ωB97M-V//ωB97X-D3(BJ) predicts that the gas-phase dissociation BH(OH2)⁺ → B(OH2) + H⁺ (remark: not checked against measurements) has a reaction energy for dissociation at 0 K of 10.41 eV.

ωB97M-V//ωB97X-D3(BJ) gives the gas-phase dissociation NsBu2⁻ → CH3CH2CH(CH3)N⁻ + CH3CHCH2CH3 (parent molecule: di-sec-butylaminyl radical) (remark: not checked against measurements) a reaction energy for dissociation at 0 K of 3.66 eV.

ωB97M-V//ωB97X-D3(BJ) predicts that gas-phase bond cleavage in RhOI2⁻ yielding RhI2 + O⁻ (remark: not checked against measurements; unsure, as CCSD(T) disagrees; a ground state's spin is unsure) has a reaction energy for dissociation at 0 K of 5.54 eV.

ωB97M-V//ωB97X-D3(BJ) predicts that the gas-phase dissociation GaMe2(CH2Ph)⁻ → GaMe2 + CH2Ph⁻ (remark: not checked against measurements) has a reaction energy for dissociation at 0 K of 2.03 eV.

ωB97M-V//ωB97X-D3(BJ) predicts that gas-phase fragmentation of the TaI5⁻ anion to TaI4⁻ and atomic iodine (remark: not checked against measurements; unsure, as CCSD(T) disagrees) has a reaction energy for dissociation at 0 K of 2.40 eV.

ωB97M-V//ωB97X-D3(BJ) gives gas-phase bond cleavage in ZnI2⁻ yielding ZnI + I⁻ (remark: not checked against measurements) a reaction energy for dissociation at 0 K of 1.54 eV.

ωB97M-V//ωB97X-D3(BJ) gives the gas-phase dissociation MoO2(OMe)2⁻ → MoO(OMe)2⁻ + O (remark: not checked against measurements) a reaction energy for dissociation at 0 K of 6.72 eV.

ωB97M-V//ωB97X-D3(BJ) gives the gas-phase dissociation iPrOH⁺ → CH3CHOH + CH3⁺ (parent molecule: isopropanol) (remark: not checked against measurements) a reaction energy for dissociation at 0 K of 3.55 eV.